Calculated properties

Task: estimate the r²SCAN result for neutral O at an interstitial site (O_i) in N8Si3Zr3 (space group R3, #146) (28-atom simulation cell, with respect to the elemental phases) (remark: doubtful: it includes the strain energy of another functional's geometry).
Answer: defect formation energy -1.49 eV

Task: estimate the LAK result for a neutral missing W atom (v_W) in O4TiW (space group P-42_1m, #113) (24-atom simulation cell, with respect to the elemental phases) (remark: doubtful: it includes the strain energy of another functional's geometry).
Answer: defect formation energy 0.45 eV

Q: What does PET-OMAD-S (machine-learned potential) give for a neutral missing N atom (v_N) (next to 6 Ti) in CHfN3Ti3 (space group P4/mmm, #123) (32-atom simulation cell, with respect to the elemental phases)?
A: The defect formation energy is 2.89 eV.

Task: estimate the SevenNet-0 (machine-learned potential) result for a neutral Na vacancy in NaAlSi (space group P4/nmm) (24-atom cell, from the pure elements).
Answer: defect formation energy 0.75 eV

Q: What does SevenNet-0 (machine-learned potential) give for neutral H at an interstitial site (H_i) in InN3ScY (space group Imm2, #44) (30-atom simulation cell, with respect to the elemental phases)?
A: The defect formation energy is 1.10 eV.

Q: What does MACE-MPA-0 (machine-learned potential) give for a neutral In-on-P antisite defect (In_P) in ordered In0.5Al0.5P0.5As0.5 (space group R3m, #160) (28-atom simulation cell, with respect to the elemental phases)?
A: The defect formation energy is 2.40 eV.

Task: estimate the rev-vdW-DF2 result for a neutral Mo-on-Te antisite (site 1 of 2) in Mo4S5SeTe2 (space group P3m1) (36-atom cell, from the pure elements).
Answer: defect formation energy 3.01 eV

Q: What does GGA-PBE give for neutral Cu at an interstitial site (Cu_i) in ordered InSb0.75As0.25 (space group P-43m, #215) (32-atom simulation cell, with respect to the elemental phases) (remark: doubtful: it includes the strain energy of another functional's geometry)?
A: The defect formation energy is 1.61 eV.

Task: estimate the PET-MAD-S 1.6+D3(BJ) (machine-learned potential) result for a neutral missing Pt atom (v_Pt) in HfPtSi (space group Pnma, #62) (24-atom simulation cell, with respect to the elemental phases).
Answer: defect formation energy 3.16 eV

Task: estimate the revPBE result for a neutral N vacancy (next to 4 Al and 2 Sc) in Sc4InAl3N8 (space group C2/m) (48-atom cell, from the pure elements) (remark: doubtful: it includes the strain energy of another functional's geometry).
Answer: defect formation energy 3.13 eV

Q: What does rev-vdW-DF2 give for a neutral missing Te atom (v_Te) (7-fold site) in Cs2Te3 (space group Cc, #9) (30-atom cell, Cs-rich growth conditions) (remark: doubtful: it includes the strain energy of another functional's geometry)?
A: The defect formation energy is -0.55 eV.

Task: estimate the GGA-PBE result for neutral H at an interstitial site (H_i) in NNbTa (space group P31m, #157) (27-atom simulation cell, with respect to the elemental phases).
Answer: defect formation energy 0.09 eV

Task: estimate the r²SCAN+rVV10 result for a neutral missing Pb atom (v_Pb) (3-fold site) in O9Pb3SnTi2 (space group P1, #1) (45-atom simulation cell, with respect to the elemental phases).
Answer: defect formation energy 4.80 eV

Q: What does PET-OMAD-S (machine-learned potential) give for a neutral Pd-on-Ti antisite in TiPdSi2 (space group Pmn21) (32-atom cell, from the pure elements)?
A: The defect formation energy is 1.18 eV.

Q: What does optB88-vdW give for a neutral missing Mo atom (v_Mo) in ordered Mo0.5W0.5Te2 (space group P-1, #2) (24-atom simulation cell, with respect to the elemental phases) (remark: doubtful: it includes the strain energy of another functional's geometry)?
A: The defect formation energy is 2.62 eV.

Q: What does SevenNet-0 (machine-learned potential) give for a neutral missing Si atom (v_Si) in C2SiTa (space group R3m, #160) (28-atom simulation cell, with respect to the elemental phases)?
A: The defect formation energy is 5.04 eV.